Crystal  Case  Theory  Remark  Percent change in the distance between cation planes 7 and 8 with respect to the bulk (counting from the side with the higher vacuum level) [%]
t-Hf₀.₅Zr₀.₅O₂ (100) slab in vacuum (P42/nmc, 8 cation layers)  hkl for a 3.6 × 3.6 × 5.2 Å cell, Hf/Zr planes alternating, +3 O (peroxide) per face per 37 Å²  r²SCAN+rVV10  not checked against measurements; it may have no barrier to the lower form; only metastable  -2.9